Simulation summary

Within MACE-MPA-0 (machine-learned potential), Al5 Co1 Ru4(101) (P4/mmm) (11.6 Å film) is found to have a surface energy of 2.63 J/m².
Within GAM, Cr2 V3 W3(010) (Immm) (4.3 Å film) (remark: doubtful: it includes the strain energy of another functional's geometry) is found to have a surface energy of 3.68 J/m².
The (0001) surface of FeCo4 (R-3m) (12.0 Å film) was studied in optB88-vdW (remark: doubtful: it includes the strain energy of another functional's geometry), where its surface energy equals 2.97 J/m².
Within DFT (PBEsol), the (100) surface of AuAsO4 (I-4) (12.1 Å film) is found to have a surface energy of 0.32 J/m².
Within PET-OMat-S (machine-learned potential), the (001) surface of Pt5Cu6Zn (Immm) (5.7 Å film) is found to have a surface energy of 1.72 J/m².
ilmenite-type MgGeO3(10-11) (R-3) (16.4 Å film) was studied in DFT (PBEsol), where its surface energy equals 1.70 J/m².
The (110) surface of MgScRhZn (F-43m) (4.5 Å film) was studied in DFT (PBEsol), where its surface energy equals 1.24 J/m².
Within hybrid DFT (HSE06), Ag1 Al2 Si1 Sr1(010) (Imm2) (10.9 Å film) (remark: doubtful: it includes the strain energy of another functional's geometry) is found to have a surface energy of 0.93 J/m².
Within HSE03, Au8 Ge1(110) (I4/mmm) (18.5 Å film) (remark: doubtful: it includes the strain energy of another functional's geometry) is found to have a surface energy of 0.95 J/m².
Within DFT (PBEsol), Fe1 Li1 O3(100) (Pnna) (7.1 Å film) (remark: not the ground state) is found to have a surface energy of 1.02 J/m².
The (11-20) surface of WC-type HfS (P-6m2) (8.4 Å film) was studied in r²SCAN+SOC (remark: doubtful: it includes the strain energy of another functional's geometry), where its surface energy equals 1.99 J/m².
Within BEEF-vdW, Hf2 N1(001) (Pnnm) (9.6 Å film) (remark: doubtful: it includes the strain energy of another functional's geometry) is found to have a surface energy of 2.42 J/m².
Within hybrid DFT (HSE06), Ru1 Ta1 Zr1(100) (I4mm) (11.1 Å film) (remark: doubtful: it includes the strain energy of another functional's geometry) is found to have a surface energy of 2.83 J/m².
The (110) surface of Y2RhPd (Fm-3m) (9.7 Å film) was studied in mBEEF (remark: doubtful: it includes the strain energy of another functional's geometry), where its surface energy equals 1.10 J/m².
Within DFT (PBEsol), Ca1 H1 Sb1 Zn1(11-20) (R-3m) (8.6 Å film) is found to have a surface energy of 0.54 J/m².
The (001) surface of Fe3Co2Ni7 (C2) (18.1 Å film) was studied in DFT (r2SCAN) (remark: doubtful: it includes the strain energy of another functional's geometry), where its surface energy equals 2.40 J/m².